DFT results

Ca1 O5 Zn4 (P3m1, trigonal) | r2SCAN (remark: or more) | mh* along the heaviest direction: 50 m_0
Ba2Bi2O5 (P21/c) | r2SCAN | mh* along the heaviest direction: 2.18 m_0 | energy separation to the next band at the valence band maximum: 0.15 eV | minimum energy spacing between the highest and second-highest valence bands near the band edge: 0.03 eV | energy separation between the VBM and the opposite-spin valence band edge: 0.00 eV